Simulation summary

Task: estimate the rev-vdW-DF2 result for the band of the antisymmetric Al-N stretch of N bonded to three Al and Si (mixed with the skeletal bend at Al bonded to four N; the higher in wavenumber of 2 such; 2 modes per cell) at the reacting site after the step SiMe3(NMe2) → SiMe3* + NMe2* on adsorbate-free AlN(10-10) (0.9 nm² cell) (remark: not checked against measurements; the product may have lower forms).
Answer: IIR per cell (E ⊥ surface) 0.1 km/mol

Task: estimate the rev-vdW-DF2 result for the band of the antisymmetric Si-C stretch of CH3 bonded to Si (mixed with the rock of CH3 bonded to Si; one mode per cell) at the reacting site after the step SiMe3(NMe2) → SiMe3* + NMe2* on siloxane-terminated α-quartz SiO₂(0001) (1.4 nm² cell) (remark: such values missed their lab check in r2SCAN+rVV10; the product may have lower forms).
Answer: harmonic frequency 666 cm-1

Task: estimate the r2SCAN with semicore states result for an O atom (bonded to 3 In and 1 Zn at 2.09 to 2.18 Å) in amorphous indium zinc oxide with an atomic In:Zn ratio of 2:1 (defect-free, quenched sample 8) (remark: such values missed their lab check; a learned potential made the glass).
Answer: ¹⁷O quadrupole coupling constant (C_Q) 2.55 MHz

Q: What does r2SCAN+rVV10//rev-vdW-DF2 give for the reaction MoI* → Mo* + I* on Si-terminated Mo3Si(110) precovered with 11.8 Si per nm² (1.35 nm² cell) (remark: the same calculation in rev-vdW-DF2 missed its lab check on clean surfaces' barriers; the surface itself rearranges; the barrier may be too high, as the path starts above the reactants' lowest state)?
A: The barrier height from the adsorbed reactant to the transition state is 0.60 eV and the Ea,rev (from separately adsorbed products) is 0.32 eV.

Task: estimate the PBEsol on r2SCAN geometries result for titanium-site chromium in AlTiN₂ [I4₁/amd] (an ordered alloy) (remark: not checked against measurements).
Answer: dissolution energy of Cr with elemental bulk Cr and Ti as reference states 2.39 eV

Task: estimate the r2SCAN-D4//ωB97X-D3(BJ) result for the product complex of the gas-phase ligand exchange AlF3 + In(CH3)3 → Al(CH3)F2 + In(CH3)2F (singlet) (remark: not checked against measurements).
Answer: relative enthalpy ΔH at 298 K (isolated reactants taken as zero) -188.3 kJ/mol

Q: What does harmonic transition-state theory on r2SCAN+rVV10//rev-vdW-DF2 give for bond cleavage in CH₃CH₂I* yielding C₂H₅* and I* on the (111) facet of Ir after preadsorption of 1.9 C5H4Et per nm² (1.61 nm² cell) (remark: the same calculation in rev-vdW-DF2 missed its lab check on clean surfaces' barriers; any barrier to entering the layer is left out; further bonds break past the saddle)?
A: The log10 γ (reaction probability per gas-phase collision with the surface, no blocking by the layer, 300 °C) is 0.0.

Task: estimate the r2SCAN+rVV10//rev-vdW-DF2 result for Ni(CH₂CHCH₂)(CH₂CCH₂)* on SiCl-precovered Ni-terminated δ-Ni₂Si(100) (cell axes ordered b < a < c, 8.6 SiCl per nm²) (1.05 nm² cell) (remark: the same calculation in rev-vdW-DF2 missed its lab check on clean surfaces; the surface itself rearranges; the layer rearranges into a lower form than its reference; an adsorbed state may be short-lived).
Answer: formation energy, ΔE_form, using solid Ni, CH₄ gas and H₂ gas as references 9.06 eV

Task: estimate the LC-ωPBE-D3(BJ)/SMD//B3LYP-D4 result for water-induced Si–Si bond scission in the Si(OH)₃-Si(SiH₃)₃ cluster model of silicon in aqueous solution (3 further explicit waters, in pure water, an alternative to the lowest path found, associative path) (remark: this method missed its lab check).
Answer: ΔG‡ at 25 °C (maximum rise in G from the reactants or any prior minimum) 88.7 kJ/mol

Q: What does r2SCAN give for an O atom (neighbours Ga at 1.87 Å (which has 4 O), Ga at 1.94 Å (3 O), Zn at 1.94 Å (3 O); 2.87 Å from the defect) at an O vacancy (charge +1; the missing O was bonded to 2 Ga and 1 Zn; nearest metals Ga at 1.9 Å, Zn at 2.5 Å, Zn at 2.9 Å, Ga at 3.2 Å and Ga at 3.5 Å) in amorphous gallium zinc oxide with an atomic Ga:Zn ratio of 2:1 (remark: not checked against measurements; a learned potential made the glass; this form is never the stable one in HSE06)?
A: The oxygen-17 isotropic hyperfine coupling (HFC) is -156 MHz, the oxygen-17 principal hyperfine parameter A of smallest magnitude is -145 MHz, the principal ¹⁷O hyperfine coupling constant of intermediate magnitude is -146 MHz and the principal value of A(¹⁷O) with the largest magnitude is -177 MHz.

Task: estimate the RPBE//rev-vdW-DF2 result for the reaction Hf(CH3O)(MeCp)2(NH2)* → Hf(MeCp)2(NH2)* + CH3O* on Hf/N-terminated HfN(100) (remark: this method puts whole depositions too far uphill).
Answer: ΔE_rxn (species adsorbed separately) 0.10 eV

Q: What does optB86b-vdW on r2SCAN geometries give for migration of the molybdenum interstitial in RhSi [Pnma] (axes b < a < c) (remark: not checked against measurements)?
A: The Em along [010] is 0.90 eV, the migration barrier in all three dimensions is 1.44 eV, the highest saddle-point energy along the Mo diffusion path relative to bulk Mo is 4.93 eV, the ΔE (true interstitial − most stable form, on a host atom's site) is 0.39 eV and the diffusion barrier between interstitial sites, excluding paths that rest on a host atom's site is 1.14 eV.